germanium (Ge), B_Ge-Liᵢ, at the experimental lattice parameters, charge state 0 | r2SCAN (remark: such values missed their lab check; one k-point can split like atoms by about 0.3 eV) | initial-state Ge 2p core-level binding-energy shift relative to the perfect crystal, averaged over 3 atoms 2.1 Å from the defect center 0.06 eV | initial-state Ge 2p core-level binding-energy shift relative to the perfect crystal, averaged over 3 atoms 3.1 Å from the defect center 0.12 eV | initial-state Ge 2p BE shift vs. pristine bulk (one atom, 3.3 Å from defect center) -0.01 eV | initial-state Ge 2p core-level binding-energy shift relative to the perfect crystal, averaged over 3 atoms 3.7 Å from the defect center 0.08 eV | initial-state Ge 2p BE shift vs. pristine bulk (one atom, 4.1 Å from defect center) -0.01 eV | initial-state Ge 2p core-level binding-energy shift relative to the perfect crystal, averaged over 3 atoms 4.9 Å from the defect center -0.05 eV